Formula  Space group  Case  Theory  Calculated bandgap energy [eV]
WMg₃N₄  Pmn2₁  -  r2SCAN  4.12
AgGa₀.₂₃₃Al₀.₇₆₇O₂  R-3m  random alloy  HSE06  2.64